U-site Y in C15 UIr₂ (on 1 of 8 sublattice sites) was studied in PBEsol, where its DOS near EF (about ±0.4 eV) equals 1.656 states/eV per atom, its degree of spin polarisation around EF equals 29.89 % and its maximum local spin moment equals 1.169 μ_B.
Bi substituting for W in NbWMo6 (space group P4/mmm) (1 in 4) was studied in optPBE-vdW, where its DOS near EF (about ±0.4 eV) equals 0.570 states/eV per atom.